{"compound": "monoclinic HfO2", "space_group": "P21/c", "system": "Ti on Hf's site next to a vacancy of O, charge -2, spin 1, on the O site with 4 Hf at a mean 2.20 Å, about C1 symmetry, nucleus: Hf with 7 O at 2.04 to 2.27 Å, 3.37 Å from the atom with the most spin", "method": "HSE06", "remark": "hardly checked against measurements for such a metal; the isotropic part lacks core polarization", "A_iso(¹⁷⁷Hf) [MHz]": 3.39, "axial part (A∥ − A_iso)/2 of the ¹⁷⁷Hf hyperfine tensor [MHz]": -0.15}